Simulation summary

We ran ωB97M-V//r2SCAN+rVV10 on the reaction O-[C4H12NSi]* + AlMe3 → O-AlMe2* + [C4H12NSi]Me (AlMe3 = trimethylaluminium) at a full inhibitor layer of bis(dimethylamino)dimethylsilane (bound by SiMe2(NMe2)2 + H* → SiC4H12N* + C2H7N; 2.1 per nm²) on amorphous SiO2 with 4.1 OH per nm² (1.45 nm² cell) (remark: not checked against measurements; one patch of a glass that a learned potential made; other bonds change too; the slab has a lower form) and found that its ΔE, separated reactants → separated products is -1.03 eV.
When CH3OH* → CH2OH* + H* on EtCp-precovered Ru(0001) (1.9 EtCp/nm²) (surface cell area 1.59 nm²) is calculated with RPBE//rev-vdW-DF2 (remark: not checked against measurements), the reaction energy with each species adsorbed separately is 0.32 eV.
When the reaction CH2* + O* → CH* + OH* on the Mo(110) surface is calculated with RPBE//rev-vdW-DF2 (remark: not checked against measurements), the reaction energy with each species adsorbed separately is 0.35 eV.